Simulation summary

Mo3WS8 (space group P-6m2, No. 187), +0.75% uniaxial strain along [11-20] | PET-OMat-S+D3(BJ) (machine-learned potential) | energy relative to the unstrained cell 0.552 meV/atom | uniaxial stress, positive in tension 1.406 GPa